Simulation summary

| Crystal | System | Theory | Remark | Result |
|---|---|---|---|---|
| amorphous oxide with a metal composition of In:Ga:Zn = 2:3:1 | O atom (of a hydroxyl; neighbours Ga at 2.00 Å (which has 4 O), In at 2.28 Å (5 O), Zn at 2.37 Å (5 O); H at 0.974 Å; 0.97 Å from the defect) at interstitial H (charge +1; as a hydroxyl; nearest metals Ga at 2.4 Å, Zn at 2.8 Å, In at 2.8 Å, In at 3.4 Å and In at 3.5 Å), broadening of 1 eV, energy axis shifted so the ZnO peak matches experiment | r2SCAN with half a core hole | not checked against measurements; a learned potential made the glass | peak cross-section of the O K-edge absorption (the only peak) 1.31 Mb |
| amorphous In-Ga-Zn oxide (In:Ga:Zn = 3:2:1) | O atom (neighbours In at 2.05 Å (which has 4 O), In at 2.11 Å (6 O), In at 2.28 Å (6 O)), defect-free, quenched sample 5, 1 eV broadening, energy scale calibrated to ZnO's measured peak | r2SCAN with a full core hole | not checked against measurements; a learned potential made the glass | peak cross-section of the O K-edge absorption (1st of 3 peaks) 1.29 Mb; peak cross-section of the O K-edge absorption (2nd of 3 peaks) 0.62 Mb; peak cross-section of the O K-edge absorption (3rd of 3 peaks) 0.65 Mb |
| amorphous In-Ga-O with In:Ga = 3:1 | O atom (neighbours In at 2.06 Å (which has 5 O), In at 2.14 Å (5 O), In at 2.14 Å (5 O)), pristine, quenched model 8, 1 eV broadening, energies calibrated against the measured ZnO peak | r2SCAN with a full core hole | not checked against measurements; a learned potential made the glass | peak cross-section of the O K-edge absorption (1st of 5 peaks) 0.93 Mb; peak cross-section of the O K-edge absorption (2nd of 5 peaks) 0.66 Mb; peak cross-section of the O K-edge absorption (3rd of 5 peaks) 0.81 Mb; peak cross-section of the O K-edge absorption (4th of 5 peaks) 0.39 Mb; peak cross-section of the O K-edge absorption (5th of 5 peaks) 0.39 Mb |
| a-InGaZnO$_4$ (cooling rate 270 K/ps) | O atom (neighbours Ga at 1.81 Å (which has 4 O), Zn at 1.95 Å (5 O), In at 2.14 Å (5 O)), pristine, quenched model 6, 1 eV broadening, energies calibrated against the measured ZnO peak | r2SCAN with a full core hole | not checked against measurements; a learned potential made the glass | peak cross-section of the O K-edge absorption (1st of 2 peaks) 0.79 Mb; peak cross-section of the O K-edge absorption (2nd of 2 peaks) 0.82 Mb |
| amorphous In-Ga-Zn oxide (In:Ga:Zn = 1:3:2) | O atom (neighbours Ga at 1.84 Å (which has 4 O), Zn at 1.90 Å (4 O), Zn at 1.91 Å (4 O); 3.25 Å from the defect) at an O vacancy (charge 0; the missing O was bonded to 2 In and 1 Ga; nearest metals In at 1.3 Å, In at 1.8 Å, Ga at 2.9 Å, Zn at 3.3 Å and Zn at 3.5 Å), 1 eV broadening, energy scale calibrated to ZnO's measured peak | LAK with a full core hole on r2SCAN geometries | not checked against measurements; a learned potential made the glass | peak cross-section of the O K-edge absorption (1st of 3 peaks) 1.15 Mb; peak cross-section of the O K-edge absorption (2nd of 3 peaks) 0.83 Mb; peak cross-section of the O K-edge absorption (3rd of 3 peaks) 0.46 Mb |
| amorphous oxide with a metal composition of In:Ga:Zn = 5:1:6 | O atom (neighbours In at 2.16 Å (which has 5 O), In at 2.16 Å (5 O), In at 2.26 Å (5 O), In at 2.27 Å (6 O); 2.71 Å from the defect) at an O vacancy (charge +2; the missing O was bonded to 3 In; nearest metals In at 2.1 Å, In at 2.3 Å, In at 2.4 Å, In at 3.0 Å and In at 3.2 Å), broadening of 1 eV, energy axis shifted so the ZnO peak matches experiment | r2SCAN with half a core hole | not checked against measurements; a learned potential made the glass | peak cross-section of the O K-edge absorption (1st of 2 peaks) 0.94 Mb; peak cross-section of the O K-edge absorption (2nd of 2 peaks) 1.26 Mb |
| amorphous Ga-Zn oxide (Ga:Zn = 5:1) | mean spectrum of 8 random O atoms, defect-free, quenched sample 4, 1 eV broadening, energy scale calibrated to ZnO's measured peak | r2SCAN with a full core hole | not checked against measurements; a learned potential made the glass | peak cross-section of the O K-edge absorption (the only peak) 1.08 Mb |
| amorphous In-Zn-O with In:Zn = 1:2 | O atom (neighbours Zn at 1.98 Å (which has 4 O), Zn at 1.99 Å (4 O), Zn at 2.02 Å (4 O), In at 2.15 Å (5 O)), pristine, quenched model 4, 1 eV broadening, energies calibrated against the measured ZnO peak | r2SCAN with a full core hole | not checked against measurements; a learned potential made the glass | peak cross-section of the O K-edge absorption (the only peak) 1.17 Mb |
| amorphous In-Ga-Zn oxide (In:Ga:Zn = 1:1:2) | O atom (of a hydroxyl; neighbours Ga at 2.07 Å (which has 5 O), In at 2.12 Å (4 O); H at 0.979 Å; 0.98 Å from the defect) at interstitial H (charge +1; as a hydroxyl; nearest metals Ga at 2.5 Å, In at 2.6 Å, In at 2.7 Å, Ga at 2.9 Å and Zn at 3.0 Å), 1 eV broadening, energy scale calibrated to ZnO's measured peak | r2SCAN with half a core hole | not checked against measurements; a learned potential made the glass | peak cross-section of the O K-edge absorption (1st of 2 peaks) 1.06 Mb; peak cross-section of the O K-edge absorption (2nd of 2 peaks) 1.20 Mb |
| Ga$_2$O$_3$ in the amorphous state | O atom (neighbours Ga at 1.85 Å (which has 4 O), Ga at 1.87 Å (4 O), Ga at 1.93 Å (4 O)), pristine, quenched model 6, 1 eV broadening, energies calibrated against the measured ZnO peak | LAK with a full core hole on r2SCAN geometries | not checked against measurements; a learned potential made the glass | peak cross-section of the O K-edge absorption (1st of 3 peaks) 1.11 Mb; peak cross-section of the O K-edge absorption (2nd of 3 peaks) 1.36 Mb; peak cross-section of the O K-edge absorption (3rd of 3 peaks) 0.49 Mb |
| amorphous oxide with a metal composition of In:Ga:Zn = 4:1:1 | O atom (neighbours In at 2.13 Å (which has 6 O), In at 2.27 Å (6 O), In at 2.28 Å (6 O), In at 2.35 Å (6 O)), pristine, quenched model 5, 1 eV broadening, energies calibrated against the measured ZnO peak | r2SCAN with a full core hole | not checked against measurements; a learned potential made the glass | peak cross-section of the O K-edge absorption (1st of 2 peaks) 1.22 Mb; peak cross-section of the O K-edge absorption (2nd of 2 peaks) 0.65 Mb |
| amorphous In-Ga oxide (In:Ga = 1:5) | O atom (of a hydroxyl; neighbours Ga at 1.83 Å (which has 4 O), Ga at 2.07 Å (5 O); H at 0.983 Å; 0.98 Å from the defect) at interstitial H (charge +1; as a hydroxyl; nearest metals Ga at 2.3 Å, Ga at 2.6 Å, Ga at 2.6 Å, Ga at 2.7 Å and Ga at 2.9 Å), 1 eV broadening, energy scale calibrated to ZnO's measured peak | r2SCAN with a full core hole | not checked against measurements; a learned potential made the glass | peak cross-section of the O K-edge absorption (1st of 3 peaks) 0.89 Mb; peak cross-section of the O K-edge absorption (2nd of 3 peaks) 1.31 Mb; peak cross-section of the O K-edge absorption (3rd of 3 peaks) 0.38 Mb |
| amorphous oxide with a metal composition of In:Ga:Zn = 3:1:1 | O atom (neighbours Ga at 1.86 Å (which has 4 O), Ga at 2.09 Å (4 O), In at 2.17 Å (6 O), In at 2.33 Å (6 O); 2.36 Å from the defect) at an O vacancy (charge 0; the missing O was bonded to 1 In and 2 Ga; nearest metals In at 1.5 Å, Ga at 1.6 Å, Ga at 2.4 Å, Zn at 2.7 Å and In at 3.4 Å), broadening of 1 eV, energy axis shifted so the ZnO peak matches experiment | LAK with a full core hole on r2SCAN geometries | not checked against measurements; a learned potential made the glass | peak cross-section of the O K-edge absorption (1st of 2 peaks) 1.16 Mb; peak cross-section of the O K-edge absorption (2nd of 2 peaks) 1.03 Mb |
| amorphous Ga-Zn-O with Ga:Zn = 1:5 | O atom (neighbours Ga at 1.87 Å (which has 4 O), Ga at 1.90 Å (4 O), Ga at 1.92 Å (4 O)), pristine, quenched model 7, 1 eV broadening, energies calibrated against the measured ZnO peak | LAK with a full core hole on r2SCAN geometries | not checked against measurements; a learned potential made the glass | peak cross-section of the O K-edge absorption (1st of 3 peaks) 1.09 Mb; peak cross-section of the O K-edge absorption (2nd of 3 peaks) 0.64 Mb; peak cross-section of the O K-edge absorption (3rd of 3 peaks) 0.42 Mb |
| amorphous oxide with a metal composition of In:Ga:Zn = 2:1:2 | O atom (neighbours Ga at 1.88 Å (which has 4 O), Zn at 1.92 Å (3 O), In at 2.06 Å (4 O); 2.83 Å from the defect) at an O vacancy (charge +2; the missing O was bonded to 2 In and 1 Zn; nearest metals In at 2.2 Å, In at 2.3 Å, Zn at 2.5 Å, Zn at 2.9 Å and Ga at 3.5 Å), broadening of 1 eV, energy axis shifted so the ZnO peak matches experiment | r2SCAN with a full core hole | not checked against measurements; a learned potential made the glass | peak cross-section of the O K-edge absorption (1st of 2 peaks) 1.02 Mb; peak cross-section of the O K-edge absorption (2nd of 2 peaks) 0.39 Mb |
| amorphous In-Ga-O with In:Ga = 1:2 | O atom (neighbours Ga at 1.85 Å (which has 4 O), Ga at 1.90 Å (5 O), In at 2.13 Å (6 O)), pristine, quenched model 6, 1 eV broadening, energies calibrated against the measured ZnO peak | LAK with a full core hole on r2SCAN geometries | not checked against measurements; a learned potential made the glass | peak cross-section of the O K-edge absorption (1st of 3 peaks) 1.40 Mb; peak cross-section of the O K-edge absorption (2nd of 3 peaks) 0.76 Mb; peak cross-section of the O K-edge absorption (3rd of 3 peaks) 0.58 Mb |